First-principles data

| formula | space group | system | method | work function [eV] | experimental value |
|---|---|---|---|---|---|
| face-centered cubic palladium (111) surface | - | 4.5 Å film | RPBE | 4.9 | work function 5.16 eV (single crystal, (111) face) |
| MoSi2-type Hf2Cu (001) surface | I4/mmm | 16.8 Å film | PBEsol | 4.0 | - |
| ZrSnSe4 | P2/m | sheet, 2 layers | LDA | 6.0 | - |
| TiCoSi | Pnma | (010) surface, 7.3 Å film | PBEsol | 4.6 | - |